Computed values

crystal & space group & system & functional & binding energy from the valence band top [eV] & binding energy shift [eV] & initial state part of the shift [eV] & screening part of the shift [eV] \\
\hline
MnPO$_{4}$ & Pnma & O 1s core-level photoemission, reference: IrO2, in space group 136 & r²SCAN & 529.83 & -0.17 & -2.26 & 2.09 \\